amorphous SiO2 with a free OH density of 1.4 nm⁻², etch step (*O)SiF3 + HCl(g) → *OH + SiClF3(g) (HCl breaking the last Si-O back bond; once the site has reacted with 2 HF), at the Si that starts bonded to F at 1.56, F at 1.57, F at 1.58 and O at 1.59 Å, whose 1.59 Å bond breaks, 1.45 nm² cell / transition-state theory on HSE06-D3(BJ)//r2SCAN+rVV10 with a CCSD(T) cluster correction (remark: r2SCAN+rVV10 missed its lab check on barriers; one patch of a glass that a learned potential made; one site of one small amorphous model; the surface is metastable, as it has a lower form) / decadic logarithm of the barrier-crossing frequency per vacant site in s⁻¹ from the gas at 1 Torr and 25 °C -18.4 / decadic logarithm of the barrier-crossing frequency per vacant site in s⁻¹ from the gas at 1 Torr and 250 °C -9.7 / decadic logarithm of the barrier-crossing frequency per vacant site in s⁻¹ from the gas at 1 Torr and 600 °C -5.0 / log10 of the forward rate constant (s⁻¹) at 25 °C, starting from the adsorbed reactant -14.1 / log10 of the forward rate constant (s⁻¹) at 250 °C, starting from the adsorbed reactant -3.1 / log10 of the forward rate constant (s⁻¹) at 600 °C, starting from the adsorbed reactant 2.8